Simulation summary

Formula	Case	Theory	Remark	ΔE_rxn (separated reactants → separated products) [eV]
amorphous HfO2 with 6.7 OH/nm²	reaction O-H* + HfCl4 → O-HfCl3* + HCl at a full inhibitor layer of phenylphosphonic acid (bound by PhPO3H2 + OH* → PC6H5O3* + H* + H2O; 3.3 per nm²), less one molecule per cell,, simulation cell cross-section 1.19 nm²	ωB97M-V//r2SCAN+rVV10	not checked against measurements; one patch of a glass that a learned potential made	-0.85